formula, theory, Bader charge on the adsorbate (net) [e], ΔΦ_ads at an area of 1.78 nm² per adsorbate [eV], highest adsorbate normal-mode frequency (harmonic approximation) [cm-1]
W(CO)5 adsorbate on W(110), rev-vdW-DF2, -3.21, 0.25, 2019